DFT results

## Ga2PdRu in #225, point defect Au(Ru), substitution level 1/8
PBEsol results
substitution energy E_sub: 0.87 eV

## Ag3Pd2Mg4 in #164, point defect Cd(Mg) (next to 7 Ag, 4 Mg and 3 Pd), substitution level 1/16
SevenNet-l3i5 (machine-learned potential) results
substitution energy E_sub: 0.39 eV

## Ga6AlP4As3 in Imm2, Sn substituting for P (site 2 of 4), 1 in 8
SCAN+rVV10 results
remark: doubtful: it includes the strain energy of another functional's geometry
substitution energy E_sub: 1.92 eV

## Ga2ZnAgSc4 in #166, point defect La(Sc) (8-fold site), substitution level 1/16
r2SCAN+D3(BJ) results
substitution energy E_sub: 1.02 eV

## 2H delafossite cuprous aluminate, point defect Zn(Cu), substitution level 1/8
HSE06 results
remark: doubtful: it includes the strain energy of another functional's geometry
substitution energy E_sub: 1.10 eV

## RuIr3 in P-6m2, Pt substituting for Ir (next to 12 Ir), 1 in 27
rVV10 results
remark: doubtful: it includes the strain energy of another functional's geometry
substitution energy E_sub: 0.18 eV

## Ag2BaBSe4 in #121, point defect Al(B), substitution level 1/4
r2SCAN+SOC results
remark: doubtful: it includes the strain energy of another functional's geometry
substitution energy E_sub: -2.00 eV

## 4Hb-tantalum diselenide in #194, point defect Sn(Se) (site 2 of 2), substitution level 1/24
rev-vdW-DF2 results
substitution energy E_sub: 2.22 eV